DFT results

formula, space group, case, theory, remark, result
clean Ru(0001) surface, -, "reaction HfCl4 → HfCl3* + Cl* at a full inhibitor layer of trichloro(propyl)silane (bound by Si(nPr)Cl3 → SiC3H7Cl* + 2 Cl*; 1.3 per nm²), 1.57 nm² cell", rev-vdW-DF2//r2SCAN+rVV10, "not checked against measurements; a higher saddle may lie on the way; the inhibitors move aside, over an unknown barrier", "transition-state energy (relative to the separated reactants) -1.68 eV; activation barrier (from the adsorbed state) 0.31 eV; shift of the transition-state energy by the inhibitor (inhibited less uninhibited surface, each at its best site) 0.65 eV"
ScSi, Cmcm, "(131) surface, outer planes as cut: Si2/Sc/Sc/Si2 at depths of 0.0/0.4/1.7/2.1 Å, axes: 4.0 × 9.9 × 3.7 Å", rev-vdW-DF2, not checked against measurements, work function 4.59 eV
β-ZrF4 (100) surface, -, "reaction Zr* + 4 F* + 4 SiI4(g) → Zr vacancy + ZrI4(g) + 4 SiFI3(g) at a top Zr atom (originally bonded to 6 F), 1.54 nm² cell", RPBE//r2SCAN+rVV10, r2SCAN+rVV10 missed its lab check on which materials etch, overall reaction energy per atom removed 0.12 eV
cyclic CH2CH2CH2CH2CH2CH2 adsorbed on the W(110) surface, -, -, r2SCAN+rVV10//rev-vdW-DF2, the same calculation in rev-vdW-DF2 missed its lab check on binding energies, harmonic free energy of adsorption at 10 Pa (200 °C) 0.30 eV; harmonic free energy of adsorption at 10 Pa (300 °C) 0.52 eV; harmonic free energy of adsorption at 10 Pa (400 °C) 0.75 eV
non-crystalline InGaZnO4 formed by cooling at 270 kelvin per picosecond, -, "O atom (bonded to 2 In and 1 Ga at 1.92 to 2.12 Å), defect-free, quenched sample 7", r2SCAN, such values missed their lab check; a learned potential made the glass, quadrupole coupling C_Q of ¹⁷O -3.74 MHz; field-gradient asymmetry η 0.60
a-Si3N4 with 4.3 NH2/nm² and 4.3 NH/nm², -, "etch step (*N)SiF3 + HF(g) → *NH + SiF4(g) (HF breaking the last Si-N back bond; once the site has reacted with 2 HF; the site also has a dative bond to *NH2), at the Si that starts bonded to F at 1.61, F at 1.61, F at 1.63, N at 1.73 and N at 2.15 Å, whose 1.73 Å bond breaks, 1.16 nm² cell", r2SCAN+rVV10, "its edge-sharing tetrahedra may be unusually reactive; one patch of a glass that a learned potential made; one site of one small amorphous model; the surface is metastable, as it has a lower form", length of the new N-H bond in the product 1.02 Å
"hydroxylated tetragonal SrTiO3(001), SrO-ended, with 3.3 OH that bridge two Sr and 3.3 lattice OH per nm²", -, "etch step *Sr + *OH + HCl(g) → *Sr-Cl + H2O(g) (HCl turning OH into H2O, with its Cl going to Sr), 1.21 nm² cell", r2SCAN+rVV10, "not checked against measurements; the surface is metastable, as it has a lower form", "reaction energy (from the separated reactants to the separated products) -0.51 eV; reaction energy (from the separated reactants to the separated products, at the best site found) -1.12 eV; reaction energy (from the separated reactants to the adsorbed products, before desorption) -1.74 eV"
C2H4(ads) → 2 CH2(ads) on Mo3Si(110) with Si termination, -, -, RPBE//rev-vdW-DF2, not checked against measurements, reaction energy (each species adsorbed separately) 0.29 eV
aqueous species PbCl(H2O)3⁺, -, "distorted seesaw, singlet", ωB97M-V/SMD//B3LYP-D4 with no outer waters, -, HOMO energy -10.100 eV; LUMO energy (may be a diffuse state) 0.521 eV; continuum solvation energy -381.3 kJ/mol; dipole moment (about the center of mass) 12.96 D
bare Cu(111), -, "ordered monolayer of the alcohol C12H26O (R-OH → RO* + ½ H2, R = dodecyl), 3.64 molecules per nm², 1 per cell", r2SCAN+rVV10 on rev-vdW-DF2 geometries, not checked against measurements, "reaction energy per molecule (from the uncoated surface and the gas, negative if favourable) -1.39 eV; work function of the uncoated surface 4.95 eV"
α-cristobalite SiO2(101) surface with a single-silanol density of 4.9 nm⁻², -, "reaction O-Hf(OiPr)3* + H2O → O-Hf(OH)(OiPr)2* + iPrOH (co-reactant's ligand exchange; following O-H* + Hf(OiPr)4 → O-Hf(OiPr)3* + iPrOH; the grafted Hf is bonded to one O and one OH of the surface), 1.63 nm² cell", r2SCAN+rVV10, the reference surface relaxed to a lower form, length of the new Hf-O bond in the product 2.03 Å
In-Zn-O in the amorphous phase (In:Zn at. ratio 1:5), -, "O atom (bonded to 2 In and 3 Zn; 3.31 Å from the defect) at an O vacancy (charge 0; the missing O was bonded to 1 In and 3 Zn; nearest metals Zn at 1.7 Å, Zn at 1.8 Å, Zn at 2.1 Å, In at 2.2 Å and Zn at 2.9 Å)", r2SCAN, not checked against measurements; a learned potential made the glass; it may ionize in a larger cell; with the core hole its sign may differ, initial-state O 1s binding-energy shift (relative to its element's mean in the defect-free film) 0.42 eV; initial-state O 1s binding-energy shift (relative to the same atom without the defect) 0.19 eV
α-Ti, P63/mmc, "N migration by the interstitial mechanism, path: the lowest for long-range travel", RPBE, the same calculation in PBEsol missed its lab check, migration volume (positive if pressure raises the barrier) 2.5 Å³; slope of the migration barrier with tensile biaxial strain in the (001) plane -71 meV/%; slope of the migration barrier with tensile strain under uniaxial stress along [100] (minimum over orientations) -98 meV/%; slope of the migration barrier with tensile strain under uniaxial stress along [100] (maximum over orientations) 16 meV/%
3C-silicon carbide, F-43m, Pt(C), HSE06, "spin-orbit coupling matters here, and is left out; less sure for a partly filled d or f shell; a charge may not be stable", transition level above valence band (+2/+1) 1.82 eV; transition level below conduction band (+2/+1) 0.40 eV; transition level above valence band (+1/0) 2.02 eV; transition level below conduction band (+1/0) 0.21 eV
amorphous indium gallium zinc oxide with an atomic ratio of In:Ga:Zn = 1:2:1, -, "In atom (neighbours O at 2.07, 2.22, 2.25, 2.26 and 2.31 Å; H at 1.88 Å; nearest metal Ga at 2.97 Å; 1.88 Å from the defect) at an O vacancy holding one H (charge -1; as H on metal; the missing O was bonded to 2 In and 1 Ga; nearest metals Ga at 1.6 Å, In at 1.9 Å, In at 2.3 Å, In at 3.2 Å and Zn at 3.3 Å)", HSE06 on r2SCAN geometries, "such values missed their lab check, which had only other elements; a learned potential made the glass; metals trap two of the electrons, and in HSE06 such forms are almost never as stable as charge +1", quadrupole coupling C_Q of ¹¹⁵In -196 MHz; field-gradient asymmetry η 0.66
Ti(NH2)I4(ads) → Ti(NH)I4(ads) + H(ads) on TiN(100) with mixed N/Ti termination, -, -, rev-vdW-DF2, this method puts whole depositions too far uphill, reaction energy (each species adsorbed separately) 0.75 eV
gaseous IrCl3, -, name: iridium trichloride, ωB97M-V without VV10//ωB97X-D3(BJ), -, dipole moment 1.00 D
hydroxylated monoclinic ZrO2 (-111) surface with a bridging OH density of 4.5 nm⁻², -, "reaction [C6H5N]H* + HfCl4 → [C6H5N]HfCl3* + HCl at a full inhibitor layer of aniline (bound by aniline + OH* → C6H6N* + H2O; 2.3 per nm²), 1.33 nm² cell", HSE06-D3(BJ)//r2SCAN+rVV10, "not checked against measurements; a higher saddle may lie on the way; from a constrained structure, not a true saddle; the true top may be higher", transition-state energy (relative to the separated reactants) -0.78 eV; activation barrier (from the adsorbed state) 1.15 eV
"splitting of a free, rearranged TaF5(OH2)⁺ ion into neutral TaF4(OH2) and a singly charged fluorine cation", -, -, ωB97M-V//ωB97X-D3(BJ), not checked against measurements, dissociation energy at 0 K 11.77 eV
cubic molybdenum, Im-3m, "Co solute atom at the (110) surface, unreconstructed, with the step along [1-11], on the vicinal (5 4 -1) surface with terraces 11.5 Å wide, one Co per 8.1 Å of step, with Co in place of a step-edge Mo atom", PBEsol, -, height above the unrelaxed step edge -0.40 Å; offset from the unrelaxed step edge towards the lower terrace -0.21 Å; shortest Co-Mo distance 2.34 Å
bond scission of adsorbed CH3NC(CH3)O that gives CH3C(O)NCH2* and H* on rhodium (111), -, -, harmonic transition-state theory on r2SCAN+rVV10//rev-vdW-DF2, the same calculation in rev-vdW-DF2 missed its lab check on barriers; the slab's lower magnetic state isn't used, "log10 of the forward rate constant in s⁻¹ (200 °C) 7.4; log10 of the forward rate constant in s⁻¹ (300 °C) 8.3; log10 of the forward rate constant in s⁻¹ (400 °C) 8.9; log10 of the backward rate constant in s⁻¹ (300 °C, per site at unit coverages) 5.7"
single gas-phase pair of neutral B and Br atoms, -, "lowest electronic state found, positive if the Br end is positive", scalar-relativistic r2SCAN, -, dipole moment (0.4 Å apart) -1.28 D; dipole moment (0.45 Å apart) -0.98 D; dipole moment (0.5 Å apart) -0.94 D; dipole moment (0.6 Å apart) -0.70 D; dipole moment (0.7 Å apart) -0.25 D; dipole moment (0.8 Å apart) 3.25 D
single gas-phase pair of neutral Cd and Sb atoms, -, "lowest electronic state found, spin-unrestricted", scalar-relativistic LDA, unlike r2SCAN's, net number of unpaired spins (0.35 Å apart) 1; net number of unpaired spins (0.45 Å apart) 1
perovskite BaZrO3, -, "(001) film at -1% biaxial strain, space group I4/mcm, pseudocubic axes a ≤ b", PBEsol, the same calculation in PBEsol on the r2SCAN+rVV10 structure missed its lab check, optical permittivity along a 4.93; optical permittivity along b 4.93; optical permittivity along c 4.99